Simulation summary

a-Si3N4 with an areal density of 4.3 per nm² for NH2 and 4.3 per nm² for NH, reaction [C2H3O2]* + MoOF4 → F* + [C2H3O2]MoOF3 at a full inhibitor layer of acetic acid (bound by AcOH + NH2* → C2H3O2* + NH3; 4.3 per nm²), supercell area of 1.16 nm²
functional: optB88-vdW//r2SCAN+rVV10
remark: not checked against measurements; a higher saddle may lie on the way; an unconfirmed saddle; its edge-sharing tetrahedra may be unusually reactive; one patch of a glass that a learned potential made; the slab has a lower form
saddle-point energy relative to the isolated reactants: 0.54 eV
activation energy Ea referenced to the adsorbed state: 1.83 eV

amorphous HfO2 with 6.7 OH per nm², reaction Hf(NEtMe)4 → HfC12H32N4(H)* (in which the surface's O-H bond parts, with what it took from the surface in brackets; Hf(NEtMe)4 = tetrakis(ethylmethylamido)hafnium) at a full inhibitor layer of bis(dimethylamino)dimethylsilane (bound by SiMe2(NMe2)2 + H* → SiC4H12N* + C2H7N; 1.7 per nm²), 1.19 nm² cell
functional: rev-vdW-DF2//r2SCAN+rVV10
remark: not checked against measurements; one patch of a glass that a learned potential made
saddle-point energy relative to the isolated reactants: -0.22 eV
activation energy Ea referenced to the adsorbed state: 0.63 eV
ΔETS, inhibited minus uninhibited surface, each at its best site: 1.01 eV

clean TiN(100) surface, reaction [C4H3S]* + Ru(EtCp)2 → EtCp* + [C4H3S]Ru(EtCp)* (Ru(EtCp)2 = bis(ethylcyclopentadienyl)ruthenium) at a full inhibitor layer of thiophene (bound by thiophene → C4H3S* + ½ H2; 3.9 per nm²), less one molecule per cell,, supercell area of 1.78 nm²
functional: r2SCAN+rVV10
remark: not checked against measurements; from a constrained structure, not a true saddle
saddle-point energy relative to the isolated reactants: 2.72 eV
activation energy Ea referenced to the adsorbed state: 3.92 eV

wz-CoO(0001) with 5.7 bridging OH nm⁻², as a model of the native oxide on cobalt, reaction HfCl4 → HfCl3* + Cl*, supercell area of 1.40 nm²
functional: rev-vdW-DF2//r2SCAN+rVV10
remark: r2SCAN+rVV10 missed its lab check on barriers; this method nearly closes the oxide's gap
saddle-point energy relative to the isolated reactants: -2.34 eV

SiOCH model surface of methylated a-SiO2 (2.8 Si-CH3/nm², 1.4 OH/nm²), reaction O-H* + Ru(PhEt)(Et-chd) → O-Ru(PhEt)(Et-chd·H)* (Ru(PhEt)(Et-chd) = (1-ethyl-1,4-cyclohexadiene)(ethylbenzene)ruthenium) at a full inhibitor layer of butylphosphonic acid (bound by BuPO3H2 + OH* → PC4H10O3* + H2O; 0.7 per nm²), supercell area of 1.45 nm²
functional: r2SCAN+rVV10
remark: not checked against measurements; one patch of a glass that a learned potential made; the slab may have a lower form
saddle-point energy relative to the isolated reactants: 0.96 eV
activation energy Ea referenced to the adsorbed state: 1.84 eV
ΔETS, inhibited minus uninhibited surface, each at its best site: 0.47 eV
reaction energy to the adsorbed products, relative to the separated reactants: 0.00 eV

ZrO2 in non-crystalline form, reaction Zr-O + NH3 → Zr-NH2 + H-O of one molecule with one Zr-O bond, arithmetic mean across 2 typical bonds
functional: r2SCAN+rVV10
remark: barely checked against measurements; a learned potential made the glass; probably about 0.2 eV too low, to judge by coupled cluster on molecules; the search is unsure in glasses with a metal; the molecule may have easier ways to react; at some sites the attacked bond doesn't fully break; at some sites it includes a lasting rearrangement of the glass
energy of the activated complex relative to the free gas and the bare glass: 2.66 eV

Al3O3N in non-crystalline form, reaction Al-O + H2O → Al-OH + H-O of one molecule with one Al-O bond, single representative site, d(Al–O) = 1.72 Å, attacked Al coordination: 3 O + 1 N, leaving O coordination: 3 Al, ∠Al–O–Al = 109° and 144° to the breaking bond
functional: r2SCAN+rVV10
remark: barely checked against measurements; a learned potential made the glass; other bonds change too; probably about 0.2 eV too low, to judge by coupled cluster on molecules; the search is unsure in glasses with a metal; the attacked bond doesn't fully break; includes a lasting rearrangement of the glass
energy of the activated complex relative to the free gas and the bare glass: 1.41 eV

bare Ru(0001) surface, reaction SiH2(NEt2)2 → C8H21N2Si* + H* (by C-H scission; SiH2(NEt2)2 = bis(diethylamino)silane) at a full inhibitor layer of (dimethylamino)trimethylsilane (bound by SiMe3(NMe2) → SiC5H14N* + ½ H2; 1.9 per nm²), supercell area of 1.57 nm²
functional: rev-vdW-DF2//r2SCAN+rVV10
remark: not checked against measurements; an unconfirmed saddle; the inhibitors move aside, over an unknown barrier
saddle-point energy relative to the isolated reactants: 0.43 eV
activation energy Ea referenced to the adsorbed state: 0.90 eV
ΔETS, inhibited minus uninhibited surface, each at its best site: 3.47 eV

Nb2O5 in non-crystalline form, reaction Nb-O + H2O → Nb-OH + H-O of one molecule with one Nb-O bond, for one representative 2.05 Å Nb–O bond, attacked Nb coordinated by 7 O, leaving O by 2 Nb, Nb–O–Nb angle 110°
functional: r2SCAN on r2SCAN+rVV10 geometries
remark: barely checked against measurements; a learned potential made the glass; other bonds change too; probably about 0.2 eV too low, to judge by coupled cluster on molecules; the search is unsure in glasses with a metal; the attacked bond doesn't fully break
energy of the activated complex relative to the free gas and the bare glass: 0.89 eV

bare W(110) surface, reaction [C2H3O2]* + Hf(OtBu)4 → OtBu* + [C2H3O2]Hf(OtBu)3* (Hf(OtBu)4 = tetrakis(tert-butoxo)hafnium) at a full inhibitor layer of acetic acid (bound by AcOH → C2H3O2* + ½ H2; 7.4 per nm²), supercell area of 1.48 nm²
functional: optB88-vdW//r2SCAN+rVV10
remark: not checked against measurements; a surface atom is drawn up, over an unknown barrier; from a constrained structure, not a true saddle
saddle-point energy relative to the isolated reactants: 7.20 eV
activation energy Ea referenced to the adsorbed state: 8.22 eV

amorphous Si40C44H60 (SiC:H, [H] = 42 at.%), reaction Si-Si + H2O → Si-OH + H-Si of one molecule with one Si-Si bond, at one 2.49 Å bond picked for a low product, with the attacked Si bonded to 1 H, 2 C and 1 Si, and the leaving Si to 3 C and 1 Si at angles of 98°, 107° and 135° to the bond
functional: PBE0-D3(BJ) on r2SCAN+rVV10 geometries
remark: barely checked against measurements; the glass is a bond-switching model; probably about 0.2 eV too low, to judge by coupled cluster on molecules
energy of the activated complex relative to the free gas and the bare glass: 1.74 eV
reaction barrier measured from the molecule's most stable state beside the bond: 1.95 eV

amorphous silicon nitride with excess silicon and 13 at.% incorporated H (SiN:H, simulated as Si52N56H16), reaction Si-N + HF → Si-F + H-N of one molecule with one Si-N bond, one typical 1.71 Å Si–N bond, bonded neighbours: 1 H and 3 N for the target Si, 3 Si for the outgoing N, whose back-bonds lie at 115° and 118° to the bond
functional: rev-vdW-DF2 on r2SCAN+rVV10 geometries
remark: barely checked against measurements; the glass is a bond-switching model; probably about 0.2 eV too low, to judge by coupled cluster on molecules; the attacked bond doesn't fully break
energy of the activated complex relative to the free gas and the bare glass: 0.97 eV
reaction barrier measured from the molecule's most stable state beside the bond: 0.99 eV

Cu2O(100) with 5.6 bridging OH per nm² (a model of copper's native oxide), reaction O-H* + Hf(NMe2)4 → O-Hf(NMe2)3* + HNMe2 (Hf(NMe2)4 = tetrakis(dimethylamido)hafnium) at a full inhibitor layer of bis(dimethylamino)dimethylsilane (bound by SiMe2(NMe2)2 + H* → SiC4H12N* + C2H7N; 1.4 per nm²), 1.43 nm² cell
functional: rev-vdW-DF2//r2SCAN+rVV10
remark: not checked against measurements; an unconfirmed saddle
saddle-point energy relative to the isolated reactants: -0.12 eV
activation energy Ea referenced to the adsorbed state: 0.62 eV

porous OSG low-k dielectric (SiCOH) with Si:CH3 = 3:2 (represented by Si27C18O45H54), reaction Si-CH3 + H2 → Si-H + CH4 of one molecule with one Si-CH3 bond, one bond selected for low E_product, r = 1.83 Å, θ(Si–C–X) = 110°/110°/111°, nearest neighbors of attacked Si: 3 O and 1 C, of leaving C: 3 H and 1 Si
functional: PBE0-D3(BJ) on r2SCAN+rVV10 geometries
remark: barely checked against measurements; the glass is a bond-switching model; other bonds change too; probably about 0.2 eV too low, to judge by coupled cluster on molecules
energy of the activated complex relative to the free gas and the bare glass: 2.99 eV
reaction barrier measured from the molecule's most stable state beside the bond: 2.72 eV

a-Ta2O5 with a surface OH coverage of 4.7 per nm², reaction [C6H6N]* + MoO2Cl2 → Cl* + [C6H6N]MoO2Cl at a full inhibitor layer of aniline (bound by aniline + OH* → C6H6N* + H2O; 3.9 per nm²), less one molecule per cell,, supercell area of 1.27 nm²
functional: rev-vdW-DF2//r2SCAN+rVV10
remark: not checked against measurements; one patch of a glass that a learned potential made; the slab has a lower form
saddle-point energy relative to the isolated reactants: 0.10 eV
activation energy Ea referenced to the adsorbed state: 0.57 eV
ΔE, separated reactants → separated products: 0.22 eV

Si30C10O55H30 model of organosilicate glass (SiCOH) with a methyl-to-silicon ratio of 1:3, reaction Si-CH3 + HF → Si-F + CH4 of one molecule with one Si-CH3 bond, for one representative 1.83 Å Si–C bond, attacked Si coordinated by 3 O and 1 C, leaving C by 3 H and 1 Si, at 110°, 110° and 112° to the breaking bond
functional: r2SCAN+rVV10
remark: barely checked against measurements; the glass is a bond-switching model; probably about 0.2 eV too low, to judge by coupled cluster on molecules
energy of the activated complex relative to the free gas and the bare glass: 1.37 eV
reaction barrier measured from the molecule's most stable state beside the bond: 1.83 eV

bare Cu(111) surface, reaction [C4H9S]* + CoCp2 → C5H5* + [C4H9S]Co(C5H5) (CoCp2 = bis(cyclopentadienyl)cobalt) at a full inhibitor layer of butanethiol (bound by BuSH → C4H9S* + ½ H2; 6.1 per nm²), supercell area of 1.48 nm²
functional: rev-vdW-DF2//r2SCAN+rVV10
remark: not checked against measurements; an inhibitor lifts off the surface, over an unknown barrier; from a constrained structure, not a true saddle
saddle-point energy relative to the isolated reactants: 3.91 eV
activation energy Ea referenced to the adsorbed state: 4.23 eV

bare C54-phase TiSi2(001), reaction [C4H9S]* + MoCl5 → Cl* + [C4H9S]MoCl4 at a full inhibitor layer of butanethiol (bound by BuSH → C4H9S* + H*; 5.1 per nm²), supercell area of 1.57 nm²
functional: rev-vdW-DF2//r2SCAN+rVV10
remark: not checked against measurements; from a constrained structure, not a true saddle; other bonds change too; the slab has a lower form
saddle-point energy relative to the isolated reactants: 0.27 eV

bare Mo(110) surface, reaction [C4H10O3P]* + Mo(CO)6 → [C4H10O3P]Mo(CO)5* + CO at a full inhibitor layer of butylphosphonic acid (bound by BuPO3H2 → PC4H10O3* + ½ H2; 5.9 per nm²), less one molecule per cell,, supercell area of 1.54 nm²
functional: rev-vdW-DF2//r2SCAN+rVV10
remark: not checked against measurements; from a constrained structure, not a true saddle; the reference layer relaxed to a lower form
saddle-point energy relative to the isolated reactants: 5.70 eV
activation energy Ea referenced to the adsorbed state: 6.05 eV

amorphous SiOCN with 11 at.% H (Si40O40N18C10H14 model), reaction Si-N + HCl → Si-Cl + H-N of one molecule with one Si-N bond, minimum from a search over such bonds
functional: rev-vdW-DF2 on r2SCAN+rVV10 geometries
remark: barely checked against measurements; the glass is a bond-switching model; probably about 0.2 eV too low, to judge by coupled cluster on molecules; the attacked bond doesn't fully break
energy of the activated complex relative to the free gas and the bare glass: -0.46 eV

amorphous SiBCN with 8 at.% H (Si28B24N54C8H10 model), reaction Si-C + H2O → Si-OH + H-C of one molecule with one Si-C bond, for one 1.93 Å Si–C bond selected for low transition-state energy, attacked Si coordinated by 3 N and 1 C, leaving C by 2 B and 2 Si, at 95°, 112° and 129° to the breaking bond
functional: r2SCAN on r2SCAN+rVV10 geometries
remark: barely checked against measurements; the glass is a bond-switching model; other bonds change too; this glass's gap and easiest reactions may be those of defects; probably about 0.2 eV too low, to judge by coupled cluster on molecules; a higher saddle may lie on the way
energy of the activated complex relative to the free gas and the bare glass: -0.16 eV
reaction barrier measured from the molecule's most stable state beside the bond: 0.34 eV

a-Al2O3 with a surface OH coverage of 7.2 per nm², reaction [CH3O3S]* + Mo(CO)6 → [CH3O3S]Mo(CO)5* + CO at a full inhibitor layer of methanesulfonic acid (bound by MeSO3H + OH* → CH3SO3* + H2O; 3.6 per nm²), supercell area of 1.11 nm²
functional: ωB97M-V//r2SCAN+rVV10
remark: not checked against measurements; one patch of a glass that a learned potential made; the slab has a lower form
saddle-point energy relative to the isolated reactants: 0.84 eV
activation energy Ea referenced to the adsorbed state: 1.45 eV
reaction energy to the adsorbed products, relative to the separated reactants: 0.30 eV
ΔE, separated reactants → separated products: 0.49 eV

hydrogenated amorphous carbon (a-C:H, 36 at.% H, C96H54 cell), reaction C=C + H2O → C(OH)-CH of one molecule with one C=C bond, at one 1.34 Å bond picked for a low transition state, with the attacked C bonded to 3 C, and the double bond's other C to 1 H and 2 C at angles of 116° and 128° to the bond
functional: r2SCAN on r2SCAN+rVV10 geometries
remark: barely checked against measurements; the glass is a bond-switching model; probably about 0.2 eV too low, to judge by coupled cluster on molecules
energy of the activated complex relative to the free gas and the bare glass: 1.65 eV
reaction barrier measured from the molecule's most stable state beside the bond: 1.82 eV

borophosphosilicate glass with a 3:2:14 molar ratio of boron to phosphorus to silicon (model composition Si28B6P4O75), reaction Si-O + NH3 → Si-NH2 + H-O of one molecule with one Si-O bond, at one Si–O–P site with a 137° angle, chosen for a low-energy product, scissile bond 1.65 Å, 4 O on the attacked Si, 1 P and 1 Si on the leaving O
functional: r2SCAN on r2SCAN+rVV10 geometries
remark: barely checked against measurements; the glass is a bond-switching model; probably about 0.2 eV too low, to judge by coupled cluster on molecules
energy of the activated complex relative to the free gas and the bare glass: 0.84 eV
reaction barrier measured from the molecule's most stable state beside the bond: 0.90 eV